Calculations on diffusion of Bi along the Rh(111)–α-quartz SiO2(0001) coincidence boundary, SiO2 being O-terminated (near-coincidence 13:4 cell, rotated through 13.9°, SiO2 layer under -1.5% and -1.5% in-plane strain) with r²SCAN (remark: this method missed its lab check; an idealized interface) yield a Bi–V pair migration energy along [-101] (Rh sites) of 2.61 eV and a Bi–V pair migration energy along [1-21] (Rh sites) of 2.61 eV.